PBEsol on HSE06 geometries predicts that a substitutional W impurity at the Ga site (W_{Ga}) in GaAs (charge 0, spin 1/2, about D2d symmetry, nucleus: As with 4 Ga at 2.45 to 2.46 Å, 4.71 Å from the atom with the most spin, mean of 8 alike) (remark: the ground state is unsure) has a ⁷⁵As NQCC of -2.99 MHz and a site spin magnetisation (Voronoi-cell integration) of 0.004 electrons.